crystal & symmetry & case & theory & remark & result & experiment \\
\hline
In4Al2N3As3 & P3m1 & - & rSCAN & - & DOS near E$_F$ (about ±0.4 eV) 0.109 states/eV per atom & - \\
trigonal Zn$_2$Au$_2$Ba$_3$P$_4$ & P$\bar{3}$m1 & at 2 GPa & HSE & - & DOS near E$_F$ (about ±0.4 eV) 0.094 states/eV per atom & - \\
Cr$_2$MoVN$_4$ & P-6m2 & P-6m2 ordering, 18% unlike pairs & GGA-PBEsol & - & DOS near E$_F$ (about ±0.4 eV) 0.518 states/eV per atom & - \\
trigonal Hg$_6$Se$_5$Te & P$\bar{3}$m1 & on the lattice of Sn6Se5Te & GGA-PBEsol & doubtful & DOS near E$_F$ (about ±0.4 eV) 0.482 states/eV per atom & - \\
tetragonal SnCdPb$_2$S$_4$ & I4/mmm & - & r²SCAN & - & DOS near E$_F$ (about ±0.4 eV) 0.053 states/eV per atom; energy relative to the P4mm ordering 1.446 meV atom⁻¹ & - \\
trigonal AlIn$_5$N$_4$P$_2$ & P3m1 & - & GGA-PBEsol & - & DOS near E$_F$ (about ±0.4 eV) 0.103 states/eV per atom & - \\
triclinic BiZn$_4$As$_2$ & P1 & - & GGA-PBEsol & - & DOS near E$_F$ (about ±0.4 eV) 0.258 states/eV per atom & - \\
La3Rh4Si4 & Immm & - & BEEF-vdW & - & DOS near E$_F$ (about ±0.4 eV) 0.594 states/eV per atom & - \\
trigonal Cr$_5$S$_6$ & - & - & r²SCAN & not the ground state & DOS near E$_F$ (about ±0.4 eV) 0.350 states/eV per atom; spin polarization around the Fermi energy 80.54 %; maximum site-projected spin moment 3.744 Bohr magnetons & ordered moment = 2.77 μB (for Cr, 4.2 K, Cr II site) \\
Sc$_{4}$Pd$_{4}$Cu$_{4}$Ga$_{2}$AlIn & I-42m, no. 121 & - & GGA-PBEsol & - & DOS near E$_F$ (about ±0.4 eV) 0.500 states/eV per atom & - \\
Nb₂SSeTe₂ & P3m1, No. 156 & P3m1 chemical order, 31% hetero-pairs & rev-vdW-DF2 & - & DOS near E$_F$ (about ±0.4 eV) 0.790 states/eV per atom; ΔE relative to the P3m1 ordered structure (8% unlike pairs) 0.372 meV atom⁻¹ & - \\
monoclinic Zn$_3$Ru$_3$Sc$_6$BC$_2$ & C2/m & - & GGA-PBEsol & - & DOS near E$_F$ (about ±0.4 eV) 0.366 states/eV per atom & - \\
rhombohedral BiSb$_3$S$_3$ & R$\bar{3}$m & +1% biaxial strain in the (0001) plane & HSE06+D3(BJ) & - & DOS near E$_F$ (about ±0.4 eV) 0.073 states/eV per atom & - \\
Fe2Ru9Cu & P4/mmm & - & r²SCAN & doubtful & DOS near E$_F$ (about ±0.4 eV) 1.003 states/eV per atom; spin polarization around the Fermi energy -5.26 %; maximum site-projected spin moment 2.683 Bohr magnetons & - \\
trigonal Ga$_2$BNAs$_2$ & P3m1 & - & HSE & - & DOS near E$_F$ (about ±0.4 eV) 0.044 states/eV per atom & - \\
orthorhombic Mn$_5$B$_6$ & Cmmm & no spin & GGA-PBEsol & - & DOS near E$_F$ (about ±0.4 eV) 1.068 states/eV per atom; total energy relative to the ferromagnetically initialized calculation 114.4 meV per Mn atom & - \\
Hf6SnBi2 & P-62m & P-62m order with 50% unlike pairs & rMS-RPBEl & - & DOS near E$_F$ (about ±0.4 eV) 0.583 states/eV per atom & - \\
orthorhombic Pt$_2$CoMo & Pmm2 & spins up-down-up-down & AM05 & - & DOS near E$_F$ (about ±0.4 eV) 1.099 states/eV per atom; maximum site-projected spin moment 1.574 Bohr magnetons; energy referenced to the solution from a parallel initial spin alignment 33.00 meV per Co atom & - \\
V4S6TeSe & P1 & - & rev-vdW-DF2 & - & DOS near E$_F$ (about ±0.4 eV) 0.608 states/eV per atom; spin polarization around the Fermi energy -17.99 %; maximum site-projected spin moment 0.667 Bohr magnetons & - \\
trigonal GeSi$_{10}$C$_5$ & P3m1 & at 16 GPa & rev-vdW-DF2 & - & DOS near E$_F$ (about ±0.4 eV) 0.256 states/eV per atom & - \\
tetragonal Ga$_{12}$AuPtSr$_2$ & I4/mmm & +3% biaxial strain in the (100) plane, other dimensions held & HISS & - & DOS near E$_F$ (about ±0.4 eV) 0.241 states/eV per atom; strain-induced change in total energy 17.52 meV atom⁻¹; mean biaxial stress (tension positive) 4.386 GPa & - \\
tetragonal AlGa$_4$Fe & I4/mcm & +2% uniaxial strain along [110] & GGA-PBEsol & - & DOS near E$_F$ (about ±0.4 eV) 0.601 states/eV per atom; spin polarization around the Fermi energy -15.71 %; maximum site-projected spin moment 0.485 Bohr magnetons; strain-induced change in total energy 2.113 meV atom⁻¹; axial stress under uniaxial loading (tensile positive) 2.302 GPa & - \\
orthorhombic Ni$_3$CoTa$_4$Si$_4$ & Pmm2 & - & r²SCAN & - & DOS near E$_F$ (about ±0.4 eV) 0.391 states/eV per atom & - \\
rhombohedral Ni$_7$Ca$_3$SiGe & R3m & - & DFT-LDA & - & DOS near E$_F$ (about ±0.4 eV) 0.595 states/eV per atom & - \\